{"formula": "hexagonal CePd₂In(10-10) surface", "sg": "P6₃/mmc", "case": "11.9 Å film", "xc": "PBEsol", "remark": "doubtful", "spin polarization near EF [%]": -1.78}